Calculated properties

We ran r2SCAN on an In atom (bonded to 6 O; 3.83 Å from the defect) at an O vacancy with one H 2.8 Å away (charge -1; as H on metal; the missing O was bonded to 2 In and 2 Ga; the metals nearest to the vacant site are In at 1.8 Å, Ga at 1.9 Å, In at 2.2 Å, Ga at 2.5 Å and Ga at 3.6 Å) in a-In-Ga-O (cation ratio In:Ga = 2:1) (remark: such values missed their lab check, which had only other elements; a learned potential made the glass; metals trap two of the electrons, and in HSE06 such forms are almost never as stable as charge +1; includes a lasting rearrangement of the glass) and found that its quadrupole coupling constant C_Q of ¹¹⁵In is -235 MHz and its EFG tensor asymmetry is 0.56.
We ran r2SCAN on an In atom (neighbours O at 2.05, 2.08, 2.15, 2.43 and 2.45 Å; H at 1.90 Å; nearest metal In at 3.13 Å; 1.9 Å from the defect) at an O vacancy holding one H (charge +1; as H on metal; the missing O was bonded to 4 In; nearest metals In at 2.0 Å, In at 2.3 Å, In at 2.5 Å, In at 2.9 Å and Zn at 3.4 Å) in a-In-Zn-O (cation ratio In:Zn = 5:1) (remark: such values missed their lab check, which had only other elements; a learned potential made the glass) and found that its quadrupole coupling constant C_Q of ¹¹⁵In is 173 MHz and its EFG tensor asymmetry is 0.80.